According to DFT (PBE), a free-standing 2D crystal of tungsten telluride has an ionization potential of 4.7 eV. According to rev-vdW-DF2, a free-standing 2D crystal of molybdenum diselenide has an ionization potential of 5.4 eV.